Calculated properties

- α-cristobalite SiO2(101) with 4.9 single silanols per nm², band of the Hf-O stretch of OH bonded to Hf (the 3rd highest in wavenumber of 3 such; 2 modes per cell) at the reacting site before the step Hf-O-H* + ZrCl4 → Hf-O-ZrCl3* + HCl (earlier: HfCl4 binds at O-H and loses Cl as HCl, then H2O replaces the grafted group's Cl with OH, releasing HCl (three times)), 1.6 nm² cell: PBEsol (remark: not checked against measurements) infrared intensity (per cell, field normal to the surface) 2.3 km/mol
- (2×1)-reconstructed Si(100) surface with each dimer capped by one NH2 and one H and all NH2 on the same side of the row, band of the scissor of NH2 bonded to Si (3 modes per cell) at the reacting site before the step N-H* + SiMe3(NMe2) → N-SiMe3* + HNMe2, 1.2 nm² supercell: rev-vdW-DF2 (remark: not checked against measurements) infrared intensity (per cell, field normal to the surface) 29 km/mol